According to DFT-HSE06, H1 N3 Si2 (space group Cmc2_1, No. 36) has a calculated band gap Eg of 6.7 eV.